Computed values

With RPBE//rev-vdW-DF2, we obtain for Rh(CH2CHCH2)2* + O* -> Rh(CH2CHCH2)* + CH2CHCH2O* on Rh (111) (remark: only an estimate, as no saddle converged) an activation energy relative to the separately adsorbed reactants of 1.26 eV.
With r2SCAN meta-GGA, we obtain for polar orthorhombic ZrO2 (space group 29) with cation-site Nd at 12.5% and compensating O vacancies on 3.12% of the O sublattice (stress-free, one quasi-random Zr28Nd4O62 cell, single domain, axis 1 the long one and 3 along the polarization as counted from fluorite) (remark: not checked against measurements; the polar phase is strongly distorted) an elastic constant C11 of 291 GPa, an elastic constant C22 of 383 GPa, an elastic constant C33 of 367 GPa, an elastic constant C23 of 131 GPa, an elastic constant C13 of 87 GPa and an elastic constant C12 of 114 GPa.
Calculations on a Cu-for-B substitution in h-BN (under the most favourable growth conditions for the dopant, Δμ_Cu = 0 eV and Δμ_B = -1.77 eV relative to the elemental phases) with r2SCAN+rVV10 with HSE06 band edges (remark: not converged with the cell's size; not checked against measurements) yield a formation energy in the +2 charge state with the Fermi level at the valence band maximum of 5.99 eV, a formation energy in the +1 charge state with the Fermi level at the valence band maximum of 5.23 eV, a formation energy in the 0 charge state with the Fermi level at the valence band maximum of 5.78 eV, a formation energy in the -1 charge state with the Fermi level at the valence band maximum of 8.87 eV, a formation energy in the -2 charge state with the Fermi level at the valence band maximum of 13.25 eV and a formation energy with the Fermi level at midgap of 5.78 eV.
With HSE06 on r2SCAN geometries, we obtain for an O atom (bonded to 1 In, 1 Ga and 2 Zn; 3.94 Å from the defect) at interstitial H (charge -1; as H on metal; nearest metals In at 1.9 Å, In at 1.9 Å, Ga at 2.7 Å, Zn at 3.0 Å and Zn at 3.0 Å) in amorphous indium gallium zinc oxide with an atomic ratio of In:Ga:Zn = 3:1:1 (remark: such values missed their lab check; a learned potential made the glass; usually not the lowest form at this charge; includes a lasting rearrangement of the glass) a ¹⁷O QCC (C_Q) of -3.60 MHz.
Calculations on the reaction CF2O* → CF2* + O* on W(110) with r2SCAN+rVV10//rev-vdW-DF2 (remark: not checked against measurements) yield a reaction energy at infinite separation of the adsorbed species of -1.30 eV.
Calculations on an O atom (bonded to 4 Zn at 1.93 to 2.08 Å) in amorphous oxide of Ga and Zn in the atomic ratio 1:5 (defect-free, quenched sample 2) with LAK on r2SCAN geometries (remark: such values missed their lab check; a learned potential made the glass) yield a ¹⁷O QCC (C_Q) of -1.91 MHz.
With transition-state theory on HSE06-D3(BJ)//r2SCAN+rVV10, we obtain for the reaction O-H* + SiH3(NiPr2) → O-SiH3* + HNiPr2 (SiH3(NiPr2) = (diisopropylamino)silane) on a-SiO2 slab with 4.1 surface OH per nm² (1.45 nm² cell, gas at 10 Pa) (remark: r2SCAN+rVV10 missed its lab check on sticking probabilities; one patch of a glass that a learned potential made; the reference surface relaxed to a lower form; the slab has a lower form) an Arrhenius activation energy at 250 °C, relative to the adsorbed state of 0.30 eV, a log10[k(250 °C)/s⁻¹] for the adsorbed precursor state reacting of 9.6, a decadic logarithm of the reverse reaction rate constant, k in s⁻¹, at 250 °C of 8.3 and a log10 of the reaction probability at 250 °C of -0.2.
With detailed balance with unit sticking on RPBE//rev-vdW-DF2, we obtain for CH3NC(CH3)NCH2(ads) on Al3Sc(111) with Al/Sc termination (remark: the same calculation in rev-vdW-DF2 missed its lab check on binding energies) a log10 of the rate constant for desorption in s⁻¹ at 200 °C of 1.4, a log10 of the rate constant for desorption in s⁻¹ at 300 °C of 4.4 and a log10 of the rate constant for desorption in s⁻¹ at 400 °C of 6.5.